We ran r2SCAN + Boltzmann transport with a constant mean free path on Li3Al2 (R-3m) (r2SCAN structure) (remark: this method missed its lab check) and found that its initial slope dρ_H/dB of the ordinary Hall resistivity for B ∥ a at 295 K (negative if electron-like) is 2.40 ×10⁻¹⁰ m³/C, its normal Hall coefficient at 295 K in a weak magnetic field parallel to c (negative for n-type conduction) is 6.69 ×10⁻¹⁰ m³/C and its direction-averaged ordinary low-field Hall coefficient R_H at 295 K (negative for electrons) is 3.83 ×10⁻¹⁰ m³/C.
When ZrSi2 (zirconium disilicide) (Cmcm) (r2SCAN-relaxed structure, c < a < b) is calculated with PBEsol + Boltzmann transport with a constant relaxation time (remark: the same calculation in r2SCAN missed its lab check on Hall coefficients for a constant mean free path; a component's sign depends on the scattering that is assumed; so anisotropic that a polycrystal's value can lie far from the mean), the initial slope dρ_H/dB of the ordinary Hall resistivity for B ∥ a at 295 K (negative if electron-like) is -14.9 ×10⁻¹⁰ m³/C, the ordinary low-field Hall coefficient R_H for B ∥ b at 295 K (negative for electrons) is -1.77 ×10⁻¹⁰ m³/C, the normal Hall coefficient at 295 K in a weak magnetic field parallel to c (negative for n-type conduction) is -18.0 ×10⁻¹⁰ m³/C and the direction-averaged ordinary low-field Hall coefficient R_H at 295 K (negative for electrons) is -11.6 ×10⁻¹⁰ m³/C.
When LuPPt (P-6m2) (r2SCAN-relaxed structure) is calculated with r2SCAN + Boltzmann transport with a constant mean free path (remark: this method missed its lab check; the lattice has imaginary phonons at 295 K in one or more functionals; a component's sign depends on the scattering that is assumed), the initial slope dρ_H/dB of the ordinary Hall resistivity for B ∥ a at 295 K (negative if electron-like) is -0.319 ×10⁻¹⁰ m³/C, the normal Hall coefficient at 295 K in a weak magnetic field parallel to c (negative for n-type conduction) is 10.2 ×10⁻¹⁰ m³/C and the direction-averaged ordinary low-field Hall coefficient R_H at 295 K (negative for electrons) is 3.20 ×10⁻¹⁰ m³/C.
We ran HSE06 + Boltzmann transport with a constant relaxation time on B4OsY (Pbam) (r2SCAN-relaxed structure, c < a < b) (remark: the same calculation in r2SCAN missed its lab check on Hall coefficients for a constant mean free path) and found that its initial slope dρ_H/dB of the ordinary Hall resistivity for B ∥ a at 295 K (negative if electron-like) is -3.40 ×10⁻¹⁰ m³/C, its ordinary low-field Hall coefficient R_H for B ∥ b at 295 K (negative for electrons) is -5.97 ×10⁻¹⁰ m³/C, its normal Hall coefficient at 295 K in a weak magnetic field parallel to c (negative for n-type conduction) is -11.7 ×10⁻¹⁰ m³/C and its direction-averaged ordinary low-field Hall coefficient R_H at 295 K (negative for electrons) is -7.01 ×10⁻¹⁰ m³/C.
We ran HSE06 + Boltzmann transport with a constant relaxation time on SrCu2Ga (R-3m) (r2SCAN structure) (remark: the same calculation in r2SCAN missed its lab check on Hall coefficients for a constant mean free path; the mean Hall coefficient's sign depends on the scattering that is assumed; so anisotropic that a polycrystal's value can lie far from the mean) and found that its initial slope dρ_H/dB of the ordinary Hall resistivity for B ∥ a at 295 K (negative if electron-like) is -1.54 ×10⁻¹⁰ m³/C, its normal Hall coefficient at 295 K in a weak magnetic field parallel to c (negative for n-type conduction) is 1.20 ×10⁻¹⁰ m³/C and its direction-averaged ordinary low-field Hall coefficient R_H at 295 K (negative for electrons) is -0.625 ×10⁻¹⁰ m³/C.
When Rh2MoO6 (P42/mnm) (r2SCAN structure) is calculated with r2SCAN + spin-orbit coupling + Boltzmann transport with a constant relaxation time (remark: the same calculation in r2SCAN missed its lab check on Hall coefficients for a constant mean free path; it has a gap, or nearly one, in some functional, so may be no metal; the mean Hall coefficient's sign depends on the scattering that is assumed), the initial slope dρ_H/dB of the ordinary Hall resistivity for B ∥ a at 295 K (negative if electron-like) is -20.8 ×10⁻¹⁰ m³/C, the normal Hall coefficient at 295 K in a weak magnetic field parallel to c (negative for n-type conduction) is -16.4 ×10⁻¹⁰ m³/C and the direction-averaged ordinary low-field Hall coefficient R_H at 295 K (negative for electrons) is -19.3 ×10⁻¹⁰ m³/C.
When InP3 (indium triphosphide) (R-3m) (r2SCAN-relaxed structure) is calculated with HSE06 + Boltzmann transport with a constant mean free path (remark: the same calculation in r2SCAN missed its lab check; the mean Hall coefficient's sign depends on the scattering that is assumed), the initial slope dρ_H/dB of the ordinary Hall resistivity for B ∥ a at 295 K (negative if electron-like) is 13.2 ×10⁻¹⁰ m³/C, the normal Hall coefficient at 295 K in a weak magnetic field parallel to c (negative for n-type conduction) is -0.532 ×10⁻¹⁰ m³/C and the direction-averaged ordinary low-field Hall coefficient R_H at 295 K (negative for electrons) is 8.62 ×10⁻¹⁰ m³/C.
When As2LuNi4 (P42/mnm) (r2SCAN-relaxed structure) is calculated with r2SCAN + Boltzmann transport with a constant mean free path (remark: this method missed its lab check; the mean Hall coefficient's sign depends on the scattering that is assumed; the bands' parts of the mean Hall coefficient nearly cancel, so unequal scattering could change even its sign; so anisotropic that a polycrystal's value can lie far from the mean), the initial slope dρ_H/dB of the ordinary Hall resistivity for B ∥ a at 295 K (negative if electron-like) is -2.51 ×10⁻¹⁰ m³/C, the normal Hall coefficient at 295 K in a weak magnetic field parallel to c (negative for n-type conduction) is -0.437 ×10⁻¹⁰ m³/C and the direction-averaged ordinary low-field Hall coefficient R_H at 295 K (negative for electrons) is -1.82 ×10⁻¹⁰ m³/C.
We ran HSE06 + Boltzmann transport with a constant mean free path on cubic Laves phase Al2Lu (Fd-3m) (r2SCAN-relaxed structure) (remark: the same calculation in r2SCAN missed its lab check) and found that its ordinary Hall coefficient R_0 in the weak-field limit at 295 K (negative for electron-like carriers) is 3.02 ×10⁻¹⁰ m³/C.
We ran LAK + Boltzmann transport with a constant mean free path on La3Tl5 (Cmcm) (r2SCAN structure, axes b < a < c) (remark: the same calculation in r2SCAN missed its lab check) and found that its initial slope dρ_H/dB of the ordinary Hall resistivity for B ∥ a at 295 K (negative if electron-like) is -5.92 ×10⁻¹⁰ m³/C, its ordinary low-field Hall coefficient R_H for B ∥ b at 295 K (negative for electrons) is -2.09 ×10⁻¹⁰ m³/C, its normal Hall coefficient at 295 K in a weak magnetic field parallel to c (negative for n-type conduction) is -2.29 ×10⁻¹⁰ m³/C and its direction-averaged ordinary low-field Hall coefficient R_H at 295 K (negative for electrons) is -3.44 ×10⁻¹⁰ m³/C.
When half-Heusler BiNiZr (r2SCAN-relaxed structure) is calculated with PBEsol + Boltzmann transport with a constant relaxation time (remark: the same calculation in r2SCAN missed its lab check on Hall coefficients for a constant mean free path), the ordinary Hall coefficient R_0 in the weak-field limit at 295 K (negative for electron-like carriers) is -2.30 ×10⁻¹⁰ m³/C.
We ran r2SCAN + Boltzmann transport with electron-phonon scattering on CrB-type YGe (Cmcm) (axes c < a < b) (remark: this method missed its lab check on Hall coefficients for a constant mean free path; so anisotropic that a polycrystal's value can lie far from the mean) and found that its initial slope dρ_H/dB of the ordinary Hall resistivity for B ∥ a at 295 K (negative if electron-like) is 0.276 ×10⁻¹⁰ m³/C, its ordinary low-field Hall coefficient R_H for B ∥ b at 295 K (negative for electrons) is 4.82 ×10⁻¹⁰ m³/C, its normal Hall coefficient at 295 K in a weak magnetic field parallel to c (negative for n-type conduction) is 9.89 ×10⁻¹⁰ m³/C, its direction-averaged ordinary low-field Hall coefficient R_H at 295 K (negative for electrons) is 4.99 ×10⁻¹⁰ m³/C and its Hall mobility μ_H limited by electron-phonon scattering (T = 295 K, from orientationally averaged quantities) is 17 cm² V⁻¹ s⁻¹.
When Cu4ScSn (F-43m) (r2SCAN-relaxed structure) is calculated with r2SCAN + spin-orbit coupling + Boltzmann transport with a constant mean free path (remark: the same calculation in r2SCAN missed its lab check; the lattice has imaginary phonons at 295 K in one or more functionals), the ordinary Hall coefficient R_0 in the weak-field limit at 295 K (negative for electron-like carriers) is -2.30 ×10⁻¹⁰ m³/C.
When GaPPt5 (P4/mmm) (r2SCAN-relaxed structure) is calculated with LAK + Boltzmann transport with a constant mean free path (remark: the same calculation in r2SCAN missed its lab check; the lattice has imaginary phonons at 295 K in one or more functionals; a component's sign depends on the scattering that is assumed), the initial slope dρ_H/dB of the ordinary Hall resistivity for B ∥ a at 295 K (negative if electron-like) is -3.20 ×10⁻¹⁰ m³/C, the normal Hall coefficient at 295 K in a weak magnetic field parallel to c (negative for n-type conduction) is 23.5 ×10⁻¹⁰ m³/C and the direction-averaged ordinary low-field Hall coefficient R_H at 295 K (negative for electrons) is 5.69 ×10⁻¹⁰ m³/C.
We ran PBEsol + Boltzmann transport with a constant mean free path on B2Nb2Os (P4/mnc) (r2SCAN-relaxed structure) (remark: the same calculation in r2SCAN missed its lab check) and found that its initial slope dρ_H/dB of the ordinary Hall resistivity for B ∥ a at 295 K (negative if electron-like) is 4.58 ×10⁻¹⁰ m³/C, its normal Hall coefficient at 295 K in a weak magnetic field parallel to c (negative for n-type conduction) is -4.35 ×10⁻¹⁰ m³/C and its direction-averaged ordinary low-field Hall coefficient R_H at 295 K (negative for electrons) is 1.60 ×10⁻¹⁰ m³/C.
We ran r2SCAN + spin-orbit coupling + Boltzmann transport with a constant relaxation time on Au7Rb3 (Cmmm) (r2SCAN-optimized geometry with lattice parameters a < c < b) (remark: the same calculation in r2SCAN missed its lab check on Hall coefficients for a constant mean free path; a component's sign depends on the scattering that is assumed; so anisotropic that a polycrystal's value can lie far from the mean) and found that its initial slope dρ_H/dB of the ordinary Hall resistivity for B ∥ a at 295 K (negative if electron-like) is -4.91 ×10⁻¹⁰ m³/C, its ordinary low-field Hall coefficient R_H for B ∥ b at 295 K (negative for electrons) is -0.816 ×10⁻¹⁰ m³/C, its normal Hall coefficient at 295 K in a weak magnetic field parallel to c (negative for n-type conduction) is 10.3 ×10⁻¹⁰ m³/C and its direction-averaged ordinary low-field Hall coefficient R_H at 295 K (negative for electrons) is 1.53 ×10⁻¹⁰ m³/C.
When B2 RuSc (r2SCAN-relaxed structure) is calculated with LAK + Boltzmann transport with a constant mean free path (remark: the same calculation in r2SCAN missed its lab check), the ordinary Hall coefficient R_0 in the weak-field limit at 295 K (negative for electron-like carriers) is 0.883 ×10⁻¹⁰ m³/C.
We ran LAK + Boltzmann transport with a constant mean free path on Sm-type lithium (r2SCAN-relaxed structure) (remark: the same calculation in r2SCAN missed its lab check) and found that its initial slope dρ_H/dB of the ordinary Hall resistivity for B ∥ a at 295 K (negative if electron-like) is -1.08 ×10⁻¹⁰ m³/C, its normal Hall coefficient at 295 K in a weak magnetic field parallel to c (negative for n-type conduction) is -0.708 ×10⁻¹⁰ m³/C and its direction-averaged ordinary low-field Hall coefficient R_H at 295 K (negative for electrons) is -0.955 ×10⁻¹⁰ m³/C.
We ran r2SCAN + Boltzmann transport with a constant relaxation time on CRe2 (P63/mmc) (r2SCAN-relaxed structure) (remark: this method missed its lab check on Hall coefficients for a constant mean free path; so anisotropic that a polycrystal's value can lie far from the mean) and found that its initial slope dρ_H/dB of the ordinary Hall resistivity for B ∥ a at 295 K (negative if electron-like) is 0.828 ×10⁻¹⁰ m³/C, its normal Hall coefficient at 295 K in a weak magnetic field parallel to c (negative for n-type conduction) is -2.07 ×10⁻¹⁰ m³/C and its direction-averaged ordinary low-field Hall coefficient R_H at 295 K (negative for electrons) is -0.138 ×10⁻¹⁰ m³/C.
When PRhTa (Pnma) (geometry optimized at the r²SCAN level, axis convention b < a < c) is calculated with PBEsol + Boltzmann transport with a constant relaxation time (remark: the same calculation in r2SCAN missed its lab check on Hall coefficients for a constant mean free path), the initial slope dρ_H/dB of the ordinary Hall resistivity for B ∥ a at 295 K (negative if electron-like) is -0.952 ×10⁻¹⁰ m³/C, the ordinary low-field Hall coefficient R_H for B ∥ b at 295 K (negative for electrons) is -3.98 ×10⁻¹⁰ m³/C, the normal Hall coefficient at 295 K in a weak magnetic field parallel to c (negative for n-type conduction) is -0.259 ×10⁻¹⁰ m³/C and the direction-averaged ordinary low-field Hall coefficient R_H at 295 K (negative for electrons) is -1.73 ×10⁻¹⁰ m³/C.
When Bi5K6Zn (Pmmn) (r2SCAN-optimized geometry with lattice parameters a < c < b) is calculated with r2SCAN + spin-orbit coupling + Boltzmann transport with a constant relaxation time (remark: the same calculation in r2SCAN missed its lab check on Hall coefficients for a constant mean free path; without dispersion, so weakly bound layers or chains may lie too far apart; its Fermi surface is small, so slight doping could change this greatly; the mean Hall coefficient's sign depends on the scattering that is assumed; so anisotropic that a polycrystal's value can lie far from the mean; numerically unsure, as it hardly conducts in one direction), the initial slope dρ_H/dB of the ordinary Hall resistivity for B ∥ a at 295 K (negative if electron-like) is 372 ×10⁻¹⁰ m³/C, the ordinary low-field Hall coefficient R_H for B ∥ b at 295 K (negative for electrons) is -7.87 ×10⁻¹⁰ m³/C, the normal Hall coefficient at 295 K in a weak magnetic field parallel to c (negative for n-type conduction) is 25.0 ×10⁻¹⁰ m³/C and the direction-averaged ordinary low-field Hall coefficient R_H at 295 K (negative for electrons) is 130 ×10⁻¹⁰ m³/C.
We ran HSE06 + Boltzmann transport with a constant relaxation time on ZrPt (Cmcm) (r2SCAN structure, axes a < c < b) (remark: the same calculation in r2SCAN missed its lab check on Hall coefficients for a constant mean free path; the lattice has imaginary phonons at 295 K in one or more functionals) and found that its initial slope dρ_H/dB of the ordinary Hall resistivity for B ∥ a at 295 K (negative if electron-like) is -8.80 ×10⁻¹⁰ m³/C, its ordinary low-field Hall coefficient R_H for B ∥ b at 295 K (negative for electrons) is -3.00 ×10⁻¹⁰ m³/C, its normal Hall coefficient at 295 K in a weak magnetic field parallel to c (negative for n-type conduction) is -3.44 ×10⁻¹⁰ m³/C and its direction-averaged ordinary low-field Hall coefficient R_H at 295 K (negative for electrons) is -5.08 ×10⁻¹⁰ m³/C.
We ran PBEsol + Boltzmann transport with a constant mean free path on In3Pd2 (P-3m1) (r2SCAN-relaxed structure) (remark: the same calculation in r2SCAN missed its lab check) and found that its initial slope dρ_H/dB of the ordinary Hall resistivity for B ∥ a at 295 K (negative if electron-like) is 2.29 ×10⁻¹⁰ m³/C, its normal Hall coefficient at 295 K in a weak magnetic field parallel to c (negative for n-type conduction) is 2.66 ×10⁻¹⁰ m³/C and its direction-averaged ordinary low-field Hall coefficient R_H at 295 K (negative for electrons) is 2.42 ×10⁻¹⁰ m³/C.
We ran r2SCAN + spin-orbit coupling + Boltzmann transport with a constant relaxation time on As2Ru2Sr (I4/mmm) (r2SCAN-relaxed structure) (remark: the same calculation in r2SCAN missed its lab check on Hall coefficients for a constant mean free path; the mean Hall coefficient's sign depends on the scattering that is assumed) and found that its initial slope dρ_H/dB of the ordinary Hall resistivity for B ∥ a at 295 K (negative if electron-like) is 4.52 ×10⁻¹⁰ m³/C, its normal Hall coefficient at 295 K in a weak magnetic field parallel to c (negative for n-type conduction) is -10.4 ×10⁻¹⁰ m³/C and its direction-averaged ordinary low-field Hall coefficient R_H at 295 K (negative for electrons) is -0.444 ×10⁻¹⁰ m³/C.
We ran LAK + Boltzmann transport with a constant relaxation time on tetragonal Ni12P5 (r2SCAN-relaxed structure) (remark: the same calculation in r2SCAN missed its lab check on Hall coefficients for a constant mean free path) and found that its initial slope dρ_H/dB of the ordinary Hall resistivity for B ∥ a at 295 K (negative if electron-like) is 4.36 ×10⁻¹⁰ m³/C, its normal Hall coefficient at 295 K in a weak magnetic field parallel to c (negative for n-type conduction) is 0.299 ×10⁻¹⁰ m³/C and its direction-averaged ordinary low-field Hall coefficient R_H at 295 K (negative for electrons) is 3.01 ×10⁻¹⁰ m³/C.
When LuNiGa4 (Cmcm) (r2SCAN structure, axes a < c < b) is calculated with HSE06 + Boltzmann transport with a constant mean free path (remark: the same calculation in r2SCAN missed its lab check; so anisotropic that a polycrystal's value can lie far from the mean), the initial slope dρ_H/dB of the ordinary Hall resistivity for B ∥ a at 295 K (negative if electron-like) is 2.37 ×10⁻¹⁰ m³/C, the ordinary low-field Hall coefficient R_H for B ∥ b at 295 K (negative for electrons) is 3.25 ×10⁻¹⁰ m³/C, the normal Hall coefficient at 295 K in a weak magnetic field parallel to c (negative for n-type conduction) is 2.15 ×10⁻¹⁰ m³/C and the direction-averaged ordinary low-field Hall coefficient R_H at 295 K (negative for electrons) is 2.59 ×10⁻¹⁰ m³/C.
When Hf2Ni2Sn (P42/mnm) (r2SCAN structure) is calculated with PBEsol + Boltzmann transport with a constant mean free path (remark: the same calculation in r2SCAN missed its lab check; the mean Hall coefficient's sign depends on the scattering that is assumed), the initial slope dρ_H/dB of the ordinary Hall resistivity for B ∥ a at 295 K (negative if electron-like) is -6.51 ×10⁻¹⁰ m³/C, the normal Hall coefficient at 295 K in a weak magnetic field parallel to c (negative for n-type conduction) is 9.36 ×10⁻¹⁰ m³/C and the direction-averaged ordinary low-field Hall coefficient R_H at 295 K (negative for electrons) is -1.22 ×10⁻¹⁰ m³/C.
We ran HSE06 + Boltzmann transport with a constant relaxation time on La2Rh7 (R-3m) (r2SCAN-relaxed structure) (remark: the same calculation in r2SCAN missed its lab check on Hall coefficients for a constant mean free path; so anisotropic that a polycrystal's value can lie far from the mean) and found that its initial slope dρ_H/dB of the ordinary Hall resistivity for B ∥ a at 295 K (negative if electron-like) is -0.714 ×10⁻¹⁰ m³/C, its normal Hall coefficient at 295 K in a weak magnetic field parallel to c (negative for n-type conduction) is 1.45 ×10⁻¹⁰ m³/C and its direction-averaged ordinary low-field Hall coefficient R_H at 295 K (negative for electrons) is 0.008 ×10⁻¹⁰ m³/C.
When Al3CZr5 (P63/mcm) (r2SCAN-relaxed structure) is calculated with PBEsol + Boltzmann transport with a constant mean free path (remark: the same calculation in r2SCAN missed its lab check; so anisotropic that a polycrystal's value can lie far from the mean), the initial slope dρ_H/dB of the ordinary Hall resistivity for B ∥ a at 295 K (negative if electron-like) is -3.60 ×10⁻¹⁰ m³/C, the normal Hall coefficient at 295 K in a weak magnetic field parallel to c (negative for n-type conduction) is 12.9 ×10⁻¹⁰ m³/C and the direction-averaged ordinary low-field Hall coefficient R_H at 295 K (negative for electrons) is 1.90 ×10⁻¹⁰ m³/C.
We ran PBEsol + Boltzmann transport with a constant mean free path on hexagonal close-packed rhenium (r2SCAN-relaxed structure) (remark: the same calculation in r2SCAN missed its lab check; the lattice has imaginary phonons at 295 K in one or more functionals) and found that its initial slope dρ_H/dB of the ordinary Hall resistivity for B ∥ a at 295 K (negative if electron-like) is 0.197 ×10⁻¹⁰ m³/C, its normal Hall coefficient at 295 K in a weak magnetic field parallel to c (negative for n-type conduction) is 1.06 ×10⁻¹⁰ m³/C and its direction-averaged ordinary low-field Hall coefficient R_H at 295 K (negative for electrons) is 0.485 ×10⁻¹⁰ m³/C.
We ran r2SCAN + spin-orbit coupling + Boltzmann transport with a constant mean free path on BaPdSi3 (I4mm) (r2SCAN structure) (remark: the same calculation in r2SCAN missed its lab check) and found that its initial slope dρ_H/dB of the ordinary Hall resistivity for B ∥ a at 295 K (negative if electron-like) is 0.217 ×10⁻¹⁰ m³/C, its normal Hall coefficient at 295 K in a weak magnetic field parallel to c (negative for n-type conduction) is 0.843 ×10⁻¹⁰ m³/C and its direction-averaged ordinary low-field Hall coefficient R_H at 295 K (negative for electrons) is 0.425 ×10⁻¹⁰ m³/C.
When TiNiSi-type LaPtSn (Pnma) (r2SCAN structure, axes b < a < c) is calculated with LAK + Boltzmann transport with a constant mean free path (remark: the same calculation in r2SCAN missed its lab check; the mean Hall coefficient's sign depends on the scattering that is assumed; so anisotropic that a polycrystal's value can lie far from the mean), the initial slope dρ_H/dB of the ordinary Hall resistivity for B ∥ a at 295 K (negative if electron-like) is 5.01 ×10⁻¹⁰ m³/C, the ordinary low-field Hall coefficient R_H for B ∥ b at 295 K (negative for electrons) is -9.42 ×10⁻¹⁰ m³/C, the normal Hall coefficient at 295 K in a weak magnetic field parallel to c (negative for n-type conduction) is 4.39 ×10⁻¹⁰ m³/C and the direction-averaged ordinary low-field Hall coefficient R_H at 295 K (negative for electrons) is -0.008 ×10⁻¹⁰ m³/C.